- gas-phase protolytic ligand exchange between ScBr3 and CH3CH(CH3)OH forming Sc(CH3CH(CH3)O)Br2 and HBr: ωB97X-D3(BJ) Sc-O distance (new bond in the first product) 1.81 Å, Sc-O Mayer bond order (new bond in the first product) 1.08, Hirshfeld charge on the Sc in the first product 0.66 e, H-Br distance (new bond in the second product) 1.42 Å, H-Br Mayer bond order (new bond in the second product) 0.99
- aqueous species Sc(OH)2(H2O)–OSi(OH)3, before any attack on the bond shown by the dash: B3LYP-D4/C-PCM Sc-O distance (bond to the leaving group) 1.986 Å